First-principles data

HfO$_{2}$ on InAs(001) with In termination, O atom (bonded to 3 Hf at 2.13 to 2.40 Å and 1 In at 2.19 Å; 1.6 Å into the amorphous HfO2 from the interface) in a stack; r2SCAN ΔSCF on HSE06 geometries (remark: atoms' shifts narrowly missed their lab check; one small model of the interface); oxygen 1s binding energy minus its average over the interior of the amorphous HfO$_{2}$ layer: 0.11 eV
a-HfO$_{2}$ functionalized with OH at 6.7 groups/nm², O atom (bonded to H and O, and to Hf of the surface; donating an H bond to O) of intact adsorbed H2O2, coverage 0.84 per nm²; r2SCAN ΔSCF on r2SCAN+rVV10 geometries (remark: not checked against measurements; one small patch, and a learned potential made the glass; less sure, as electrons probably drifted into a level that the hole pulls down); O 1s core-level shift with respect to O bound to H and another O in gaseous H$_{2}$O$_{2}$: -2.64 eV; final-state (screening) part of the O 1s shift (relative to O bonded to H and O in gaseous H2O2): -2.41 eV